Simulation summary

## ZnCuGe2O6 (C2/c, no. 15)
r2SCAN+U results
mean Bader basin volume (Cu): 9.4 Å³
mean Bader basin volume (Zn): 8.6 Å³
mean Bader basin volume (Ge): 7.8 Å³
mean Bader basin volume (O): 12.9 Å³

## TiLiSi2O6 clinopyroxene (C2/c, no. 15)
r2SCAN+U results
mean Bader basin volume (Li): 3.5 Å³
mean Bader basin volume (Ti): 8.1 Å³
mean Bader basin volume (Si): 2.7 Å³
mean Bader basin volume (O): 15.0 Å³

## PtNb3N (Cmcm, no. 63)
DFT (r2SCAN) results
mean Bader basin volume (Nb): 13.9 Å³
mean Bader basin volume (Pt): 22.8 Å³
mean Bader basin volume (N): 10.1 Å³

## L21 SnMnNi2
DFT (r2SCAN) results
mean Bader basin volume (Ni): 13.2 Å³
mean Bader basin volume (Mn): 11.3 Å³
mean Bader basin volume (Sn): 16.9 Å³

## Ni21B6Sb2 (Fm-3m, no. 225)
DFT (r2SCAN) results
mean Bader basin volume (Ni): 10.1 Å³
mean Bader basin volume (B): 7.2 Å³
mean Bader basin volume (Sb): 16.5 Å³

## NpMgRb2S4 (P2/m, no. 10)
r2SCAN+rVV10 results
mean Bader basin volume (Rb): 26.7 Å³
mean Bader basin volume (Mg): 6.2 Å³
mean Bader basin volume (Np): 19.1 Å³
mean Bader basin volume (S): 32.0 Å³

## C24H32N8O6S2 (P-1)
r2SCAN+rVV10 results
mean Bader basin volume (C): 9.8 Å³
mean Bader basin volume (H): 5.5 Å³
mean Bader basin volume (O): 16.2 Å³
mean Bader basin volume (N): 13.8 Å³
mean Bader basin volume (S): 5.6 Å³

## Sr5PdAg2 (Pbam)
DFT (r2SCAN) results
mean Bader basin volume (Sr): 25.1 Å³
mean Bader basin volume (Pd): 51.9 Å³
mean Bader basin volume (Ag): 52.6 Å³

## AgPdZr4 (Cmmm, no. 65)
DFT (r2SCAN) results
mean Bader basin volume (Zr): 18.5 Å³
mean Bader basin volume (Pd): 24.2 Å³
mean Bader basin volume (Ag): 22.9 Å³

## LiSr2Be(B2O5)(BO3) (P21/c)
DFT (r2SCAN) results
mean Bader basin volume (Li): 3.1 Å³
mean Bader basin volume (Sr): 17.0 Å³
mean Bader basin volume (Be): 1.4 Å³
mean Bader basin volume (B): 1.6 Å³
mean Bader basin volume (O): 16.1 Å³

## IrK3F7 (Cm, no. 8)
DFT (r2SCAN) results
mean Bader basin volume (K): 19.7 Å³
mean Bader basin volume (Ir): 12.2 Å³
mean Bader basin volume (F): 15.4 Å³

## YIrB (P-6m2)
DFT (r2SCAN) results
mean Bader basin volume (Y): 14.7 Å³
mean Bader basin volume (Ir): 24.7 Å³
mean Bader basin volume (B): 10.4 Å³

## LuKCs2As2 (Ibam, no. 72)
r2SCAN+rVV10 results
mean Bader basin volume (Cs): 42.7 Å³
mean Bader basin volume (K): 21.7 Å³
mean Bader basin volume (Lu): 17.9 Å³
mean Bader basin volume (As): 48.7 Å³

## C10H10AgBF4N4S (P21212)
r2SCAN+rVV10 results
mean Bader basin volume (F): 16.5 Å³

## NaAg2MnBr6 (R3)
r2SCAN+U+rVV10 results
mean Bader basin volume (Na): 9.5 Å³
mean Bader basin volume (Ag): 18.4 Å³
mean Bader basin volume (Mn): 12.4 Å³
mean Bader basin volume (Br): 34.2 Å³

## Ag2NaRb3H6 (P-3m1, no. 164)
DFT (r2SCAN) results
mean Bader basin volume (Rb): 30.9 Å³
mean Bader basin volume (Na): 10.8 Å³
mean Bader basin volume (Ag): 33.6 Å³
mean Bader basin volume (H): 14.0 Å³